Computed values

Q: What does transition-state theory on HSE06-D3(BJ)//r²SCAN+rVV10 give for the reaction [CHO2]* + Ru(tmm)(CO)3 → [CHO2]Ru(tmm)(CO)2* + CO (Ru(tmm)(CO)3 = tricarbonyl(trimethylenemethane)ruthenium) at a full inhibitor layer of HCOOH (bound by HCOOH + OH* → CHO2* + H2O; 4.1 per nm²) on a-SiO2 slab with 4.1 surface OH per nm² (1.45 nm² supercell, gas pressure 10 Pa) (remark: not checked against measurements; an unconfirmed saddle; one patch of a glass that a learned potential made; the slab has a lower form; with estimated vibrations)?
A: The log10 of the rate constant of the reaction from the adsorbed state in s⁻¹ (250 °C) is -7.1.